According to DFT (PBEsol), UAl3 in Pm-3m (remark: not the ground state) has an a-axis length of 4.218 Å, a volumetric mass density of 7.057 g/cm³, a nearest-neighbor distance averaged over all atoms of 2.983 Å and a smallest interatomic separation of 2.983 Å. When it is measured, a = 4.265 Å (powder, 293 K, X-ray diffraction) and the density is 6.8 g/cm³ (theoretical density).
At the v2-sregTM level, NiCr2Te4 in I41/amd shows a DOS near EF (about ±0.4 eV) of 0.592 states/eV per atom, an electron spin polarization in an energy window around EF of 24.91 % and a largest single-site spin moment (m_max) of 2.900 μB.
At the HISS level, a (110) slab of ZrTiCu (approx. thickness 9 Å, Au instead of the outermost Cu) (remark: doubtful) shows a work function Φ of 3.9 eV.
At the DFT (r2SCAN) level, Ni2AlO4 in I41/amd shows an a-axis length of 5.720 Å and a c-axis lattice parameter of 8.087 Å.
According to DFT (PBEsol), Mo substituting for Ta in BaTa2O6 in C2/m (1 in 12) (remark: doubtful: two programs disagree under PBEsol) has a largest single-site spin moment (m_max) of 0.464 μB.
According to DFT (PBEsol), a neutral Si-on-Rh antisite defect in Zr2Rh3Si in R-3m (24-atom host supercell, chemical potentials taken from the elemental phases) has a ΔEf of 0.3 eV.
According to DFT (r2SCAN), a Hg dopant on an Au site in Mg3Au2Zn in P4/mmm (on 1 of 16 sublattice sites) has an a-axis length of 3.334 Å, a c-axis lattice parameter of 9.487 Å, a mean distance between the dopant and its 14 nearest neighbours of 3.058 Å and a per-atom volume change ΔV/V0 of 0.728 %.
According to TASK, a (100) slab of K2CdSiTe4 (film thickness ~13 Å, plane indexed on the ordered lattice) has a computed bandgap energy of 2.2 eV.
According to hybrid DFT (HSE06), Cd3Zn2S3Se2 in Imm2 has a computed Eg^dir of 1.927 eV.
At the DFT (r2SCAN) level, a Nb4B2SnS(11-20) slab in P-6m2 (6.6 Å slab) shows a DOS near EF (about ±0.2 eV) of 0.593 states/eV per atom.
At the DFT (PBEsol) level, Co5Al in P-62m (remark: without LO-TO splitting) shows an ω_max(Γ) of 364 cm⁻¹.
At the MACE-MPA-0 (machine-learned potential) level, Ti3NiAl6 in Amm2 shows an arithmetic mean of the Voigt and Reuss shear moduli of 47.13 GPa, a polycrystalline Young's modulus (Hill) of 125.3 GPa, a frequency of the highest optical mode at Γ in the computed cell of 333.3 cm⁻¹, a Voigt-Reuss-Hill Poisson ratio ν_VRH of 0.329, an aggregate compressional wave velocity VP of 6.837 km s⁻¹ and a polycrystalline transverse sound velocity of 3.451 km s⁻¹.
According to r2SCAN+D3(BJ), a CsCl-type cesium hydride(110) slab (13.1 Å slab) (remark: doubtful: it includes the strain energy of another functional's geometry) has a surface energy per unit area of 0.3 J/m².
According to hybrid DFT (HSE06), a two-dimensional crystal of NiS6F2 in C2/m (thickness 1 layer) (remark: not the ground state; doubtful: the k-points may have missed a band edge, or a crossing of bands) has a computed bandgap energy of 2.5 eV.
According to DFT-LDA, a CdPbO3(0001) slab in R-3 (10.0 Å slab) (remark: doubtful: it includes the strain energy of another functional's geometry) has a surface energy per unit area of 0.7 J/m².
According to MVS, a Pb3Sn2Se5(11-20) slab in R-3m (8.5 Å slab) has a VBM depth below vacuum of 4.7 eV.